Calculated properties

hydroxylated monoclinic ZrO2(-111) surface (4.5 bridging OH/nm²), Si atom (in ClH2Si; bonded to 2 H and Cl, and to 2 O of the surface) of the adsorbed product of the step O-H* + SiH2Cl2 → O-SiH2Cl* + HCl, adsorbed at a surface density of 0.75 × 10¹⁴ per cm²; r2SCAN ΔSCF on r2SCAN+rVV10 geometries (remark: not checked against measurements; the product may have lower forms); core-level Si 2p3/2 binding-energy shift (relative to Si bonded to 2 H and 2 Cl in gaseous SiH2Cl2) -2.69 eV; initial-state part of the Si 2p3/2 shift (relative to Si bonded to 2 H and 2 Cl in gaseous SiH2Cl2) -1.18 eV; final-state (screening) part of the Si 2p3/2 shift (relative to Si bonded to 2 H and 2 Cl in gaseous SiH2Cl2) -1.51 eV
the gas-phase ligand exchange WOF4 + BCl3 → WOClF3 + BCl2F; transition-state theory with Eckart tunneling on r2SCAN-D4//ωB97X-D3(BJ) (remark: not checked against measurements); log10 of the rate constant in cm³ molecule⁻¹ s⁻¹ (100 °C, high-pressure limit) -17.1; log10 of the rate constant in cm³ molecule⁻¹ s⁻¹ (200 °C, high-pressure limit) -16.6; log10 of the rate constant in cm³ molecule⁻¹ s⁻¹ (300 °C, high-pressure limit) -16.2; log10 of the rate constant in cm³ molecule⁻¹ s⁻¹ (400 °C, high-pressure limit) -16.0
zinc-blende gallium arsenide in No. 216, Ga-site Cr, charge-neutral, N↑ − N↓ = 3; r2SCAN + T-matrix and Boltzmann transport (remark: this method missed its lab check; leaves out scattering by the defect's spin or reorientation; rough, as its electronic state depends on the k-points); lattice thermal conductivity at 300 K (1e17 defects/cm³) 42.0 W/(m K); lattice thermal conductivity at 300 K (1e18 defects/cm³) 39.1 W/(m K); lattice thermal conductivity at 300 K (1e19 defects/cm³) 31.0 W/(m K); lattice thermal conductivity at 300 K (1e20 defects/cm³) 17.0 W/(m K); lattice thermal conductivity at 300 K (1e21 defects/cm³) 5.42 W/(m K)
gaseous W(vtms)(CO)4, name: tetracarbonyl(vinyltrimethylsilane)tungsten; binary-encounter-Bethe (BEB) theory on Hartree-Fock orbitals with an ωB97M-V threshold (remark: not checked against measurements); total electron-impact ionization cross section at 8 eV 0.166 Å²; total electron-impact ionization cross section at 10 eV 1.27 Å²; total electron-impact ionization cross section at 12 eV 2.46 Å²; total electron-impact ionization cross section at 15 eV 4.69 Å²; total electron-impact ionization cross section at 20 eV 10.4 Å²; total electron-impact ionization cross section at 30 eV 20.3 Å²
amorphous In-Ga-Zn-O (In:Ga:Zn = 1:2:1), Zn atom (neighbours O at 1.97, 1.97, 2.03 and 2.07 Å; nearest metal Ga at 2.78 Å; 2.9 Å from the defect) at interstitial H (charge +1; as a hydroxyl; nearest metals Ga at 2.5 Å, Ga at 2.5 Å, Zn at 2.9 Å, In at 3.0 Å and In at 3.9 Å); LAK ΔSCF on r2SCAN geometries (remark: not checked against measurements; a learned potential made the glass; without the cell's charged background, about 0.2 eV higher per unit of positive charge); core-level Zn 2p binding-energy shift (relative to its element's mean in the defect-free film) 0.40 eV
rutile SnO2 in P42/mnm, Sc on Sn's site, in its lowest form at each charge; r2SCAN meta-GGA (remark: not checked against measurements); lowest principal value of the elastic dipole (positive if it expands the crystal) (charge -1, Fermi level at the valence band top) 1.1 eV; middle principal value of the elastic dipole (positive if it expands the crystal) (charge -1, Fermi level at the valence band top) 2.5 eV; highest principal value of the elastic dipole (positive if it expands the crystal) (charge -1, Fermi level at the valence band top) 5.1 eV
HfSiO4 in I41/amd, P on Si's site next to Y on Hf's site, charge +1, spin 1/2, about Cs symmetry, nucleus: O with 1 Si at 1.63 Å and 2 Hf at 2.13 to 2.26 Å, 2.7 Å from the atom with the most spin, mean of 2 alike; HSE06 hybrid DFT; principal ¹⁷O hyperfine value (smallest in size) 2.22 MHz; principal ¹⁷O hyperfine value (middle in size) 2.46 MHz; principal ¹⁷O hyperfine value (largest in size) -20.3 MHz; core-polarization part of the isotropic ¹⁷O hyperfine coupling 6.14 MHz
bond cleavage in SiH2Cl2* giving SiH2Cl* + Cl* on Si-terminated C54-TiSi2(111) after preadsorption of 5.9 I atoms nm⁻², cell cross-section 1.36 nm^2; rev-vdW-DF2 (remark: this method missed its lab check on clean surfaces' barriers; the surface itself rearranges; the layer rearranges into a lower form than its reference; the layer has a lower arrangement that the search missed; counts from the reactant's rearranged layer; the saddle is mainly another motion than the bond's breaking); activation barrier from the adsorbed reactant 1.26 eV
amorphous Ga-Zn-O with Ga:Zn = 5:1, Zn atom (bonded to 4 O; 2.84 Å from the defect) at an O vacancy with one H 2.4 Å away (charge -1; as H on metal; the missing O was bonded to 3 Ga; the metals nearest to the vacant site are Ga at 1.5 Å, Ga at 1.7 Å, Ga at 2.1 Å, Ga at 3.1 Å and Zn at 3.4 Å); r2SCAN meta-GGA (remark: not checked against measurements; a learned potential made the glass; metals trap two of the electrons; without the cell's charged background, about 0.2 eV higher per unit of positive charge; with the core hole its sign may differ); initial-state Zn 1s binding-energy shift (relative to its element's mean in the defect-free film) -0.17 eV; initial-state Zn 1s binding-energy shift (relative to the same atom without the defect) -0.04 eV
bare Al(111) substrate, ordered monolayer of the phosphonic acid C12H11O3P (R-PO(OH)2 → RPO3H* + ½ H2, R = biphenyl-4-yl), 4.84 × 10¹⁴ molecules/cm², 2 per cell; BEEF-vdW on rev-vdW-DF2 geometries (remark: not checked against measurements); work function of the uncoated surface 4.29 eV
Si(111), with one H on each top Si atom, after 7.8 exchanges per nm² of H for Cl, one impact of a neutral 25 eV Ar atom, incident along the normal, on a line that passes 1.72 Å from Cl 2.1 Å above the top and 1.72 Å from Si at the top, slab at 0 K, depths below the host's highest atom, negative above it; r2SCAN molecular dynamics (remark: one trajectory, not a mean); distance from the projectile to its nearest atom (at 1.2 fs) 3.70 Å; distance from the projectile to its nearest atom (at 7.1 fs) 3.14 Å; distance from the projectile to its nearest atom (at 13 fs) 2.62 Å; distance from the projectile to its nearest atom (at 19.1 fs) 2.21 Å; distance from the projectile to its nearest atom (at 24.3 fs) 2.04 Å; distance from the projectile to its nearest atom (at 25.7 fs) 2.03 Å
zinc-blende GaP in F-43m, Cd on Ga's site next to O on P's site, charge -2, Cs symmetry; PBEsol at r2SCAN's lattice; mean distance from O to 2 Ga neighbours (for the defect's O, 64-site cell, one k-point) 1.908 Å